Calculated properties

We ran r2SCAN on CdPb4SSe4 (space group I4/m) (on the lattice of MgPb4SSe4) (remark: doubtful) and found that its electron band mass is 0.23 mₑ.
We ran PBEsol on HfSiO4 (space group I41/amd) (remark: doubtful: the result may have an error that comes from the set-up or the analysis) and found that its electron band mass is 3.29 mₑ.
We ran HSE06 on orthorhombic iron disilicide (at 2 GPa) (remark: doubtful: two programs disagree under PBEsol) and found that its electron band mass is 2.73 mₑ.
We ran HLE17 on C4H6Cl10Si4 (space group No. 2) (remark: doubtful) and found that its electron band mass is 2.08 mₑ.
When Ba3SrPd4Te4 (space group No. 5) (+0.75% biaxial strain in the (010) plane) is calculated with PBEsol (remark: doubtful: the gap is so narrow that the bands may be inverted), the electron band mass is 0.14 mₑ.
We ran PBEsol on BaSBr (space group No. 12) and found that its electron band mass is 0.65 mₑ.
When Se (space group C2/c) is calculated with rev-vdW-DF2, the electron band mass is 0.23 mₑ.
When MgPb3S4 (space group No. 12) (+2% biaxial strain in the (001) plane) is calculated with HSE06, the electron band mass is 0.27 mₑ.